Simulation summary

Within r2SCAN, Eu3BeON2 (P4/mmm) is found to have a density of 7.63 g/cm³, a cohesive energy of 4.91 eV/atom and a states at Fermi level of 0.37 per eV per atom.
Within r2SCAN, monoclinic VAlO4 (C2/m, #12) is found to have a density of 3.70 g/cm³, an energy above competing phases of 11 meV/atom and a cohesive energy of 6.12 eV/atom.
tetragonal ThOSe (P4/nmm, #129) was studied in PBE, where its density equals 9.37 g/cm³, its energy above competing phases equals -99 meV/atom and its cohesive energy equals 6.92 eV/atom. Experimentally, ThOSe (P4/nmm) has a density of 9.49 g/cm³ (PbFCl type, X-ray density, X-ray diffraction).
Within HSE06, cubic ZnMgSi (F-43m, #216) is found to have a density of 3.45 g/cm³ and an energy above competing phases of 70 meV/atom.
Within PBE, tetragonal Al4IrTb2Si2 (I4/mmm, #139) is found to have a density of 6.53 g/cm³, an energy above competing phases of -11 meV/atom and a states at Fermi level of 0.26 per eV per atom.
rhombohedral NiBr2 (R-3m, #166) was studied in r2SCAN+rVV10, where its density equals 5.19 g/cm³, its energy above competing phases equals -312 meV/atom and its cohesive energy equals 3.32 eV/atom. In experiments on it, the density is 5.098 g/cm³ (trigonal) and the cohesive energy is 2.97 eV per atom.
monoclinic VNiAc2O6 (C2/m, #12) was studied in r2SCAN, where its density equals 8.88 g/cm³ and its cohesive energy equals 6.33 eV/atom.
tetragonal Fe2Na2OSe2 (I4/mmm, #139) was studied in r2SCAN, where its density equals 4.51 g/cm³ and its cohesive energy equals 3.82 eV/atom.
triclinic Mn7K6Sb3O18 (P-1, #2) was studied in r2SCAN+U, where its density equals 4.38 g/cm³.
pyrite-type NiS2 was studied in r2SCAN, where its density equals 4.42 g/cm³, its energy above competing phases equals -52 meV/atom and its cohesive energy equals 3.95 eV/atom. Experimentally, it has a density of 4.435 g/cm³ (300 K).
Within r2SCAN, rhombohedral Lu2PbSrO6 (R3, #146) is found to have a density of 8.52 g/cm³.
monoclinic CoNiF6 (P2_1/c, #14) was studied in r2SCAN+U, where its density equals 4.28 g/cm³ and its energy above competing phases equals 13 meV/atom.
Within PBE, orthorhombic InCa2 (Pnma, #62) is found to have a density of 3.33 g/cm³, an energy above competing phases of -2 meV/atom, a cohesive energy of 2.42 eV/atom and a states at Fermi level of 0.78 per eV per atom.
tetragonal BiMgLa (I4/mmm, #139) was studied in r2SCAN+rVV10, where its density equals 7.04 g/cm³, its energy above competing phases equals 87 meV/atom, its cohesive energy equals 3.65 eV/atom and its states at Fermi level equals 0.41 per eV per atom.
half-Heusler PdMnTe was studied in r2SCAN, where its density equals 7.61 g/cm³, its cohesive energy equals 3.66 eV/atom and its states at Fermi level equals 0.02 per eV per atom.
Within r2SCAN, LiYSiSe4 (P21) is found to have a density of 4.17 g/cm³, an energy above competing phases of 14 meV/atom and a cohesive energy of 4.26 eV/atom.
Within r2SCAN+rVV10, tetragonal ScFr2Br5 (P4/mmm, #123) is found to have a density of 4.60 g/cm³ and an energy above competing phases of 36 meV/atom.
Within r2SCAN+rVV10, tetragonal RbCsSe (P4_1, #76) is found to have a density of 3.75 g/cm³, an energy above competing phases of 95 meV/atom and a cohesive energy of 2.63 eV/atom.
Within r2SCAN+U, rhombohedral MnCs3Cl4 (R-3m, #166) is found to have a density of 2.93 g/cm³ and an energy above competing phases of 148 meV/atom.
Within r2SCAN+rVV10, tetragonal Cd2CuCsSe3 (P4_2/mmc, #131) is found to have a density of 5.56 g/cm³, an energy above competing phases of 66 meV/atom and a cohesive energy of 2.99 eV/atom.
rhombohedral ScNiO3 (R3, #146) was studied in r2SCAN+U+rVV10, where its density equals 4.97 g/cm³.
Within r2SCAN+rVV10, orthorhombic ScGeF5 (Ama2, #40) is found to have a density of 3.22 g/cm³ and a cohesive energy of 5.17 eV/atom.
Within r2SCAN, CsRbO (P2/m) is found to have a density of 4.06 g/cm³, an energy above competing phases of 21 meV/atom and a cohesive energy of 2.49 eV/atom.
InBr (Fm-3m) was studied in r2SCAN, where its density equals 4.44 g/cm³, its energy above competing phases equals 55 meV/atom and its cohesive energy equals 2.58 eV/atom. Experiment gives InBr (orthorhombic, Cmcm) a density of 4.96 g/cm³ (298 K).